Task: estimate the r2SCAN result for a Zn atom (bonded to 4 O; 2.86 Å from the defect) at an O vacancy holding two H (charge +2; as one H on metal and a hydroxyl; the missing O was bonded to 2 In, 1 Ga and 1 Zn; nearest metals Ga at 1.7 Å, Zn at 2.2 Å, In at 2.3 Å, In at 2.3 Å and In at 3.7 Å) in melt-quenched amorphous InGaZnO4 (quench rate 270 K/ps) (remark: such values missed their lab check; a learned potential made the glass).
Answer: quadrupole coupling C_Q of ⁶⁷Zn 21.4 MHz and field-gradient asymmetry η 0.61